Cu₅IrLa₃ [P6̄m2] by DFT (r2SCAN) => enthalpy of formation -0.29 eV/atom